DFT results

1. trigonal In5GaN6 (P31m, no. 157): r²SCAN calculated widest gap in the density of states around E_F 0.300 eV, calculated energy gap between occupied and unoccupied states 0.300 eV
2. monoclinic ScNi6C2TeS (Pm, no. 6): DFT-LDA electronic DOS in a window of about ±0.4 eV centered on the Fermi energy 0.529 states/eV per atom
3. monoclinic ordered SnPtS3.5Se0.5 (Cm, no. 8), ultrathin sheet, 2-layer-thick film: r2SCAN+D3(BJ) (remark: doubtful) ionization potential 6.61 eV
4. trigonal In5AlN6 (P3m1, no. 156), C_{N} (site 1 of 6), 1 in every 18 substituted: PBE0 (remark: doubtful: the moment doesn't fit the electron count, so bands are partly filled on this k-mesh) calculated widest gap in the density of states around E_F 0.240 eV, calculated energy gap between occupied and unoccupied states 0.000 eV, total magnetic moment per cell 0.778 μB, highest spin magnetic moment among all atomic sites 0.312 μB
5. trigonal Hf3W3C2N4 (P321, no. 150): r²SCAN formation energy from the elements -0.81 eV per atom
6. monoclinic ReGe2 (C2/m, no. 12), (100) surface plane, 4.0 Å thick layer: r²SCAN E_surf 1.73 J m-2
7. rhombohedral MgSnN2 (R3m, no. 160), (11-20) surface plane, 5.1 Å thick layer: DFT-LDA average nearest-neighbor distance ⟨d_NN⟩ 1.977 angstrom, distance between the top and bottom atomic planes of the slab 3.460 angstrom, closest atom–atom distance 1.926 angstrom
8. tetragonal Fe2Co3Ga (P4/mmm, no. 123), Ga_{Fe}^0, supercell of 24 atoms: GGA-PBEsol electronic DOS in a window of about ±0.4 eV centered on the Fermi energy 0.578 states/eV per atom, DOS spin polarization near E_F -26.81 %, total magnetic moment per cell 33.99 μB, highest spin magnetic moment among all atomic sites 2.736 μB
9. rhombohedral ordered In0.5Ga0.5AlO3 (R3, no. 146): PBE0@PBE calculated widest gap in the density of states around E_F 5.342 eV, calculated energy gap between occupied and unoccupied states 5.342 eV
10. VCl3, ultrathin sheet: GGA-PBEsol calculated energy band gap 0.00 eV
11. MgMnGe, film with its surfaces parallel to the (001) planes, with a thickness of about 13 Å: GGA-PBE highest spin magnetic moment among all atomic sites 2.098 μB
12. GeSb2S4 (R3m), neutral Ge-on-S antisite (site 3 of 4), 28-atom cell: rev-vdW-DF2 average outward relaxation of the first-neighbor shell around the defect -0.039 angstrom, greatest distance moved by any host atom 0.253 angstrom